First-principles data

Q: What does PET-OMat-S (machine-learned potential) give for Ag substituting for Cu in CoCuAl [F-43m] (1 in 8)?
A: The substitutional energy is 0.85 eV.

Task: estimate the DFT (PBEsol) result for InGa6As2Sb5 [R3m].
Answer: enthalpy of formation -0.15 eV atom⁻¹